First-principles data

Q: What does M08-SO give for PbTa₂O₆ [Pmma]?
A: The calculated electronic band gap is 6.7 eV.

Q: What does HSEsol give for SrCa₃Po₄ [Pm3̄m]?
A: The strong-absorption onset (α = 10 μm⁻¹) is 3.017 eV, the reflectance (589 nm) is 22.76 %, the optical constant n at 589 nm is 2.825, the absorption index k at 589 nm is 0.000, the optical constant n at 193 nm is 1.847 and the absorption index k at 193 nm is 2.362.